Simulation summary

We ran SOGGA on CsRb$_{2}$LuI$_{6}$ (space group R3) and found that its elastic stiffness coefficient c$_{33}$ is 8.69 GPa, its elastic stiffness coefficient c$_{44}$ is 4.35 GPa, its VRH Poisson's ratio is 0.365, its longitudinal sound speed in the polycrystalline material is 1.801 km/s, its transverse acoustic velocity v$_{T}$ in polycrystalline form is 0.831 km/s and its Debye temperature from elastic constants is 75.23 K.

We ran DFT-PBEsol on tetragonal Ru6WNbSi4 (space group I4/mmm) (uniaxial strain ε = +0.5% along [001]) and found that its a-axis length is 4.072 Å, its c is 19.07 Å, its crystal density is 10.46 g/cm3, its mean nearest-neighbour distance is 2.522 Å, its distance from niobium to the closest atom in its first coordination shell is 2.768 Å and its largest Nb–ligand distance in the first coordination shell is 3.251 Å.

When NbW$_{5}$V$_{2}$ (space group I4/mmm) is calculated with PET-OMAD-S (machine-learned potential) (remark: without LO-TO splitting), the top zone-centre optical mode is 280 cm⁻¹.

When V$_{2}$CuS$_{4}$ (space group Imm2) (under 20 GPa) is calculated with MACE-MPA-0 (machine-learned potential), the cell volume per atom is 14.0 Å3/atom.